- near-interfacial oxygen vacancy in the Al₂O₃/Al₀.₂₅Ga₀.₇₅N(0001) system, 1.1 Å inside the amorphous Al₂O₃ from interface 1, where it meets the Ga face (0001) of Al₀.₂₅Ga₀.₇₅N, site with bonds to 2 Al and 1 Ga: r2SCAN (remark: one site in one model; a lower structure may be missing; the same calculation in HSE06 missed its lab check) energy of the +2/0 transition level relative to the valence-band edge of Al₀.₂₅Ga₀.₇₅N 1.96 eV